Computed values

HSE predicts that an Au atom occupying a Si lattice site in 4H-SiC (4H polytype, charge -2, spin 1/2, on the hexagonal site of Si, about Cs symmetry, nucleus: Si with 4 C at 1.80 to 1.90 Å, 3.12 Å from the atom with the most spin, mean of 2 alike) (remark: the isotropic part lacks core polarization) has an isotropic hyperfine interaction with the ²⁹Si nucleus of -10.0 MHz and an anisotropic ²⁹Si hyperfine constant b (A∥ = a + 2b) of -0.76 MHz.